DFT results

TlIn$_{4}$Cl$_{2}$Br$_{3}$ in C2/m
functional: DFT-PBEsol
remark: doubtful
electron band mass: 0.25 m0

Fr2K2OI2 in I4/mmm
functional: optPBE-vdW
electron band mass: 0.30 m0

BiSbSeTe$_{2}$ in P2/m
functional: r²SCAN+D3(BJ)
electron band mass: 0.10 m0

NaAg$_{3}$Sr$_{2}$S$_{4}$ in Cm
functional: DFT-PBEsol
electron band mass: 0.18 m0